DFT results

V3NbHf2N6 (P3m1) by MACE-MPA-0 (machine-learned potential) => elastic constant C44 126.8 GPa, Poisson's ratio νH in the Hill approximation 0.304, longitudinal sound velocity vl (polycrystalline) 6.352 km s⁻¹, transverse sound velocity vt of the polycrystalline aggregate 3.370 km s⁻¹, θD from the mean sound velocity 517.6 K
MgCdMn2Te4 (R3m) by GGA-PBEsol (remark: not the ground state) => elastic constant C44 10.11 GPa, maximum local spin moment 4.436 μB, Poisson's ratio νH in the Hill approximation 0.369, longitudinal sound velocity vl (polycrystalline) 3.376 km s⁻¹, transverse sound velocity vt of the polycrystalline aggregate 1.540 km s⁻¹, θD from the mean sound velocity 162.5 K
Rb2CaF2I2 (I4/mmm) by SevenNet-0 (machine-learned potential) => elastic constant C44 5.98 GPa, Poisson's ratio νH in the Hill approximation 0.267, longitudinal sound velocity vl (polycrystalline) 2.750 km s⁻¹, transverse sound velocity vt of the polycrystalline aggregate 1.550 km s⁻¹, θD from the mean sound velocity 162.3 K
HfRuIn5 (P4/mmm) by PET-OMat-S (machine-learned potential) => elastic constant C44 39.01 GPa, Poisson's ratio νH in the Hill approximation 0.343, longitudinal sound velocity vl (polycrystalline) 3.634 km s⁻¹, transverse sound velocity vt of the polycrystalline aggregate 1.778 km s⁻¹, θD from the mean sound velocity 211.8 K
CaAuP (P-6m2) by PET-OMat-S (machine-learned potential) => elastic constant C44 26.65 GPa, Poisson's ratio νH in the Hill approximation 0.302, longitudinal sound velocity vl (polycrystalline) 4.025 km s⁻¹, transverse sound velocity vt of the polycrystalline aggregate 2.143 km s⁻¹, θD from the mean sound velocity 257.4 K
Sc2PdSb3 (P-4m2) by PET-OMat-S (machine-learned potential) => elastic constant C44 11.65 GPa, Poisson's ratio νH in the Hill approximation 0.381
SmMnGe (P4/nmm) by MACE-MPA-0 (machine-learned potential) => elastic constant C44 37.06 GPa, Poisson's ratio νH in the Hill approximation 0.268, longitudinal sound velocity vl (polycrystalline) 3.787 km s⁻¹, transverse sound velocity vt of the polycrystalline aggregate 2.131 km s⁻¹, θD from the mean sound velocity 258.1 K
CoPtCuAl5 (P4mm) by PET-OMat-S (machine-learned potential) => elastic constant C44 29.70 GPa, Poisson's ratio νH in the Hill approximation 0.377, longitudinal sound velocity vl (polycrystalline) 4.920 km s⁻¹, transverse sound velocity vt of the polycrystalline aggregate 2.188 km s⁻¹, θD from the mean sound velocity 304.6 K
K2MnBr4 (I4/mmm), on the lattice of Rb2MnBr4 by HSE => elastic constant C44 5.50 GPa, maximum local spin moment 4.689 μB, Poisson's ratio νH in the Hill approximation 0.264, longitudinal sound velocity vl (polycrystalline) 2.692 km s⁻¹, transverse sound velocity vt of the polycrystalline aggregate 1.526 km s⁻¹, θD from the mean sound velocity 153.7 K
SnSi5C6 (P-4m2) by PET-MAD-S 1.6 (machine-learned potential) => elastic constant C44 192.7 GPa, Poisson's ratio νH in the Hill approximation 0.188, Vickers hardness (empirical model) 23.27 GPa, longitudinal sound velocity vl (polycrystalline) 9.902 km s⁻¹, transverse sound velocity vt of the polycrystalline aggregate 6.140 km s⁻¹, θD from the mean sound velocity 900.5 K
BeHg4S5 (R3m) by PET-OMat-S (machine-learned potential) => elastic constant C44 18.11 GPa, Poisson's ratio νH in the Hill approximation 0.401, longitudinal sound velocity vl (polycrystalline) 3.212 km s⁻¹, transverse sound velocity vt of the polycrystalline aggregate 1.303 km s⁻¹, θD from the mean sound velocity 151.7 K
CaGa2Sb (P4/mmm) by SevenNet-l3i5 (machine-learned potential) => elastic constant C44 15.58 GPa, Poisson's ratio νH in the Hill approximation 0.370, longitudinal sound velocity vl (polycrystalline) 3.373 km s⁻¹, transverse sound velocity vt of the polycrystalline aggregate 1.532 km s⁻¹, θD from the mean sound velocity 178.5 K
Sc3SnO2 (P6_3/mmc) by SevenNet-l3i5 (machine-learned potential) => elastic constant C44 73.51 GPa, Poisson's ratio νH in the Hill approximation 0.290, longitudinal sound velocity vl (polycrystalline) 6.256 km s⁻¹, transverse sound velocity vt of the polycrystalline aggregate 3.402 km s⁻¹, θD from the mean sound velocity 452.1 K
BeZn4Se4Te (R3m) by MACE-MPA-0+D3(BJ) (machine-learned potential) => elastic constant C44 23.58 GPa, Poisson's ratio νH in the Hill approximation 0.309, longitudinal sound velocity vl (polycrystalline) 4.454 km s⁻¹, transverse sound velocity vt of the polycrystalline aggregate 2.340 km s⁻¹, θD from the mean sound velocity 275.3 K
WPd4 (I4/m) by GGA-PBEsol => elastic constant C44 132.7 GPa, Poisson's ratio νH in the Hill approximation 0.328, longitudinal sound velocity vl (polycrystalline) 5.171 km s⁻¹, transverse sound velocity vt of the polycrystalline aggregate 2.619 km s⁻¹, θD from the mean sound velocity 358.2 K
Pb2LiCuS2F2 (P-4m2) by SevenNet-0 (machine-learned potential) => elastic constant C44 18.39 GPa, Poisson's ratio νH in the Hill approximation 0.337, longitudinal sound velocity vl (polycrystalline) 3.414 km s⁻¹, transverse sound velocity vt of the polycrystalline aggregate 1.695 km s⁻¹, θD from the mean sound velocity 219.0 K